Computed values

- trigonal Hg2Mg4SeTe5 (P3m1): MACE-MPA-0 (machine-learned potential) bulk modulus K 34 GPa
- Bi2GeO5 (Cmc21), +3% biaxial strain in the (001) plane: HSE06 calculated band gap 3.84 eV [experimental value: Bi2GeO5 (orthorhombic, Cmc21): optical gap 3.35 eV (powder, nanostructure, from absorption edge near 370 nm, nanosheet microflowers, UV-vis diffuse reflectance)]
- orthorhombic MoIrGe (Imma): PBEsol lowest zone-center optical phonon frequency (negative if imaginary) 65.05 1/cm
- tetragonal CsRbTe (P4/nmm), +3% biaxial strain in the (001) plane: r2SCAN ΔE vs. the undeformed cell 5.928 meV/atom, ⟨σ∥⟩ (tension positive) 0.560 GPa